First-principles data

| Crystal | System | Theory | Remark | Result |
|---|---|---|---|---|
| clean 2×1-reconstructed Si(001) surface | band of the antisymmetric B-H stretch of BH2 bonded to two Ge (one mode per cell) at the reacting site after the step BH3(g) → BH2* + H* (at the two atoms of one dimer (bare Ge and bare Ge)), 2.4 nm² cell | GGA-PBEsol | not checked against measurements; the product may have lower forms; rough, from few k-points | I$_{IR}$ per cell (in-plane, x + y) 20 km/mol |
| SiO$_2$(101) (α-cristobalite, 4.9 OCH$_3$/nm²) | band of the rock of CH3 bonded to O (16 modes per cell), 1.6 nm² cell | GGA-PBEsol | not checked against measurements | infrared band strength per cell for out-of-plane polarisation 580 km/mol |